First-principles data

Q: What does DFT-LDA give for PbCl2F in I4/mmm (remark: doubtful: the cell and its end members may not have kept one structure)?
A: The PbF3–PbCl3 mixing energy (Fm-3m endmembers as reference) is -10.12 meV per atom.